We ran r²SCAN, from the Fermi surface on CoGe2 [Cmce] and found that its average plasma frequency ω$_p$ is 3.62 eV.
When ScNb$_3$C$_4$ [Pm$\bar{3}$m] is calculated with r²SCAN, from the Fermi surface, the average plasma frequency ω$_p$ is 5.77 eV.
When Ti$_4$NbN$_4$ [I4/m] is calculated with r²SCAN, from the Fermi surface, the average plasma frequency ω$_p$ is 3.69 eV.
When Sc$_4$Ni$_2$C$_5$ [Pmm2] is calculated with r²SCAN, from the Fermi surface, the average plasma frequency ω$_p$ is 2.80 eV.
When Y$_4$Sb$_3$Se [Cmmm] is calculated with r²SCAN, from the Fermi surface, the average plasma frequency ω$_p$ is 3.57 eV.
We ran r²SCAN, from the Fermi surface on Nb$_{12}$GaSn$_3$ [Pmmm] and found that its average plasma frequency ω$_p$ is 3.04 eV.
When Ni$_4$GaGe$_3$ [Pmc2$_1$] is calculated with r²SCAN, from the Fermi surface, the average plasma frequency ω$_p$ is 4.46 eV.
When Sc$_2$SbTe [P$\bar{6}$m2] is calculated with r²SCAN, from the Fermi surface, the average plasma frequency ω$_p$ is 3.23 eV.
When ZnIn5S8 [F-43m] is calculated with r²SCAN+rVV10, from the Fermi surface, the average plasma frequency ω$_p$ is 2.95 eV.
We ran r²SCAN, from the Fermi surface on LaCoSi$_2$ [Cmcm] and found that its average plasma frequency ω$_p$ is 4.12 eV.
When Ti$_3$WC$_4$ [R$\bar{3}$m] is calculated with r²SCAN, from the Fermi surface, the average plasma frequency ω$_p$ is 4.37 eV.
When Y$_4$RuIn$_3$ [P4/mmm] is calculated with r²SCAN, from the Fermi surface, the average plasma frequency ω$_p$ is 3.52 eV.
When HfNiAg [I4mm] is calculated with r²SCAN, from the Fermi surface, the average plasma frequency ω$_p$ is 4.20 eV.
When Ta$_3$Mo [Fm$\bar{3}$m] is calculated with r²SCAN, from the Fermi surface, the average plasma frequency ω$_p$ is 8.36 eV.
When Y$_2$ReC$_2$ [Pnma] is calculated with r²SCAN, from the Fermi surface, the average plasma frequency ω$_p$ is 2.60 eV.
We ran r²SCAN+rVV10, from the Fermi surface on LiZr$_2$S$_4$ [Fd$\bar{3}$m] and found that its average plasma frequency ω$_p$ is 2.61 eV.